DFT results

According to r2SCAN+rVV10, the (1 0 1) facet of manganese aluminum telluride MnAl2Te4 (I-42m) (Te-terminated, with Al beneath, from the bulk band edges) has an ionization energy of 5.78 eV.
At the r2SCAN level, K2Ir(NH3)Cl5(1 0 0) (Pnma) (H-terminated, with NH2 (out of NH2Cl), Cl (out of NH2Cl) and IrCl2 beneath, from the bulk band edges) shows an ionization energy of 4.64 eV.
At the HSE06 level, Ge(SeO3)2(0 1 0) (P21/c) (O-terminated, with O, Se, O and Ge beneath, from the bulk band edges) shows an ionization energy of 10.39 eV.
At the HSE06 level, Mg4P6N12Se(1 0 0) (I-43m) (terminated by half a plane of P, with 2 Mg beneath, from the bulk band edges) shows an ionization energy of 6.83 eV.
According to r2SCAN+rVV10, C16H15CdClN2O2S(1 0 -1) (P-1) (H-terminated, with H (out of CH2), S, C, half a plane of C, H, CH (out of CH2), CH and C beneath, from the bulk band edges) has an ionization energy of 5.63 eV.
At the r2SCAN level, the (10-10) facet of lutetium copper oxide LuCuO2 (P63/mmc) (CuO2-terminated, with 2 Lu beneath, from the bulk band edges) shows an ionization energy of 5.16 eV.
At the r2SCAN level, RbPbIO6(0001) (P6322) (terminated by half a plane of Rb, with 3 O beneath, from the bulk band edges) shows an ionization energy of 5.36 eV.
At the HSE06 level, Sn2Se3S(-1 1 1) (P-1) (terminated by 2 Se, with 2 Sn beneath, from the bulk band edges) shows an ionization energy of 6.49 eV.
At the HSE06 level, Zr(AsO4)F(1 1 0) (C2/m) (F-terminated, with O beneath, from the bulk band edges) shows an ionization energy of 10.26 eV.
According to r2SCAN+rVV10, K3DyAs2S8(1 1 -1) (C2/c) (terminated by half a plane of K, with half a plane of K, half a plane of K and S beneath, from the bulk band edges) (remark: 4f levels left out) has an ionization energy of 4.39 eV.
At the r2SCAN+U level, 3R-AgFeO2(11-20) (AgFeO2-terminated, with AgFeO2 beneath, from the bulk band edges) shows an ionization energy of 5.32 eV.
At the r2SCAN level, the (0 0 1) facet of zirconium tin oxide Zr3SnO8 (I-42m) (terminated by 2 O, with ZrSn beneath, from the bulk band edges) shows an ionization energy of 7.83 eV.